{"formula": "silica", "sg": "Pna2₁, no. 33", "case": "V_O⁰ (site 2 of 2), 24-atom cell", "xc": "HSEsol", "computed widest gap near the Fermi level [eV]": 6.940, "computed gap between filled and empty levels [eV]": 6.940, "lab value": "undoped SiO2 (amorphous, fused silica): band gap 9.0 eV (298 K)"}